Simulation summary

compound	symmetry	case	theory	remark	calculated direct gap E_g,dir [eV]
GaBAs2	R3m	on the lattice of GaBP2	GGA-PBEsol	doubtful: the gap is so narrow that the bands may be crossed or inverted	0.871
In2BP2As	Imm2	-	GGA-PBEsol	-	0.604